DFT results

One NH3 molecule in a-SiO2 after densification (bottleneck geometry for a single cell: centre to nearest atom of the empty glass 1.52 Å, ring composition 10 Si and 10 O, shortest guest–glass separation H···O 1.79 Å) was studied in r²SCAN on r²SCAN+rVV10 geometries (remark: not checked against measurements; the glass is a bond-switching model; one of the path's saddles is unconfirmed, so the barrier may be too low; a lower path may be missing), where its activation energy for permeation, from the gas phase to the top of the easiest path through the glass equals 1.22 eV and its diffusion barrier (highest point on the lowest-barrier path through the glass, relative to the lowest-energy site) equals 1.74 eV.